Simulation summary

HfMnRu2 (P4/mmm) | r2SCAN meta-GGA (remark: without LO-TO splitting) | maximum zone-center phonon frequency (no LO-TO splitting): 237 cm-1
HfTa3Rh4 (No. 8), +0.8% isotropic strain within the (001) plane | vdW-DF3-opt2 | DOS within ~0.2 eV of E_F: 0.800 states/eV per atom
Bi8Te9S3 (Pm) | r²SCAN+D3(BJ) | cell volume per atom: 33.4 Å3/atom
Al5PSb4 (R3m), at 4.5 GPa | LAK | computed E_g: 0.89 eV